Crystal	Symmetry	Method	Result
HfTiNi2	P21/m	r²SCAN	density of states at the Fermi energy including spin-orbit interaction 0.61 per eV per atom; cohesive energy with SOC 5.40 eV/atom
rhombohedral Co1 Mg1 Mn3 O8	#166	r2SCAN+U shifted to the HSE06 gap	refractive index at 589 nm (E ⊥ c) 2.61; refractive index for 589 nm light polarised parallel to the c-axis 2.18
GaSnO2	R-3m	r²SCAN	density of states at the Fermi energy including spin-orbit interaction 0.10 per eV per atom
TiPd12Au3	P4/mmm	r²SCAN	magnetic polarization J 0.038 T; spin polarization P at the Fermi energy -12 %